Computed values

CH₃CH₂CC(ads) → CH₃CHCC(ads) + H(ads) on CoSi₂(110) with mixed Co/Si termination by harmonic transition-state theory on rev-vdW-DF2 (remark: this method missed its lab check on barriers) → log10 of the forward rate coefficient in s⁻¹ at 200 °C 4.8, log10 of the forward rate coefficient in s⁻¹ at 300 °C 6.1, log10 of the forward rate coefficient in s⁻¹ at 400 °C 7.0, 300 °C reverse rate constant per site at unit coverages, log10(k/s⁻¹) 8.5
reaction Rh(CH2CHCH2)(CO)2(g) + 6 HCOOH(g) → Rh(s) + 11 CO(g) + 11/2 H2(g) + 3 H2O(g) by CCSD(T) with measured sublimation enthalpies → ΔH_298K for the reaction 5.18 eV
atomic N adsorbed on bare monoclinic HfO2(-111), coverage 0.76 per nm² by r²SCAN+rVV10 (remark: not checked against measurements; a bond of the surface opens) → adsorption energy E_ads (negative = exothermic) -1.96 eV, E_ads (vs. ½ N₂) 2.84 eV
a-InGaZnO (In:Ga:Zn = 4:2:3), Zn atom (bonded to 5 O; 2.57 Å from the defect) at an O vacancy holding two H (charge +2; as one H on metal and a hydroxyl; the missing O was bonded to 2 In and 2 Ga; nearest metals Ga at 1.8 Å, Ga at 2.2 Å, In at 2.4 Å, In at 2.5 Å and Zn at 3.5 Å) by r2SCAN meta-GGA (remark: not checked against measurements; a learned potential made the glass; without the cell's charged background, about 0.2 eV higher per unit of positive charge; with the core hole its sign may differ) → initial-state Zn 1s core-level shift (CLS) from the mean Zn binding energy in the defect-free film 0.11 eV, ΔEB(Zn 1s, initial state) with respect to the same site in the defect-free cell 0.32 eV
amorphous SiO₂ surface with an OH density of 4.1 nm⁻², (cyclopentadienyl)tris(dimethylamido)hafnium adsorbed on a full inhibitor layer of butyltrihydroxysilane (bound by Si(nBu)(OH)3 + H* → SiC4H11O2* + H2O; 2.8 per nm²), less one molecule per cell,, 1.45 nm² cell, gas at 10 Pa by transition-state theory on HSE06-D3(BJ)//r²SCAN+rVV10 (remark: not checked against measurements; a better pose may have been missed; one patch of a glass that a learned potential made; the slab has a lower form; with estimated vibrations) → log10(θ) at adsorption-desorption equilibrium for the intact molecule, 250 °C, reactions ignored -7.8
vacancy-compensated Lu-doped Hf₀.₅Zr₀.₅O₂ (monoclinic, P21/c) with 6.25% Lu on cation sites and 1.56% vacancies on O sites, clamped to the polar phase's (111) plane at +2% biaxial strain, in its own lowest orientation, one quasi-random Hf15Zr15Lu2O63 cell by r²SCAN+rVV10 → ⟨Z*⟩ of Lu 3.80 e, ⟨Z*⟩ of Hf 5.17 e, ⟨Z*⟩ of Zr 5.25 e, ⟨Z*⟩ of O -2.60 e
reaction of H₃PO₄(aq) with the low-k SiOCH model cluster Si(CH₃)₃-OSiH₃ that cleaves the Si–O bond, 3 further explicit waters, etchant at 1 mol/L, direct path with no adduct by r²SCAN-D4/SMD//B3LYP-D4 (remark: this method missed its lab check) → Gibbs free energy barrier at 25 °C (largest rise from the reactants or any preceding minimum) 103.8 kJ mol⁻¹, per-bond log10 TST rate (rate in s⁻¹) for 1 M etchant at T = 25 °C -5.4
diamond cubic Si in Fd-3m, Pd on Si's site, charge -1, spin 1/2, about C1 symmetry, nucleus: Si with 4 Si at 2.34 to 2.36 Å, 3.85 Å from the atom with the most spin by DD-PBE0 on HSE06 geometries (remark: not the lowest state that a search found; the ground state is unsure) → local spin population from Voronoi analysis 0.040 electrons
chlorine incorporated in place of oxygen in an amorphous In-Ga-O network (In-to-Ga ratio of 3 to 1), at an O site originally bonded to Ga at 1.97 Å, In at 2.12 Å, In at 2.19 Å, In at 2.32 Å by DD-PBE0 (remark: a learned potential made the glass; not checked against measurements; one site in one model; includes a lasting rearrangement of the glass) → (+/-) thermodynamic transition level below the conduction band edge -0.50 eV
Si vacancy defect near the (001) Si/Si₄O₅N₂ interface, 1.8 Å into the Si from interface 2, at a site bonded to 4 Si by TASK (remark: one site in one model; shallow levels aren't counted; includes a wider rearrangement of the stack) → most stable defect charge state with the Fermi energy at the top of the silicon valence band 0.00 e, charge state of lowest formation energy at the Si conduction band minimum -1 e
interstitial H near the interface of nitrided SiO2 on the polar faces of 4H-SiC, 1.9 Å into the amorphous SiO2 from interface 1, the Si face, (0001), of 4H-SiC against nitrided SiO2, bonded to 1 N at charge +1, bonded to 1 Si at charge -1 by HSE06 hybrid DFT (remark: one site in one model; a metastable level; this method missed its lab check) → thermodynamic transition level ε(0/-1) relative to the 4H-SiC valence band maximum 0.78 eV, 0/-1 defect level measured down from the conduction-band bottom of 4H-SiC 2.35 eV, 0/-1 trap level above the valence band edge of amorphous SiO₂ 3.33 eV, E_CBM(a-SiO₂) − ε(0/-1) 4.15 eV
Mo(CO)₆* → Mo(CO)₅* + CO* on hex. MoSi₂(10-11) (Si-term.) by harmonic transition-state theory on optB88-vdW//rev-vdW-DF2 (remark: the same calculation in rev-vdW-DF2 missed its lab check on barriers) → log10 of the forward rate coefficient in s⁻¹ at 200 °C 1.6, log10 of the forward rate coefficient in s⁻¹ at 300 °C 3.3, log10 of the forward rate coefficient in s⁻¹ at 400 °C 4.6, log10 of the fraction of gas-phase collisions with the surface that lead to reaction at 300 °C -8.7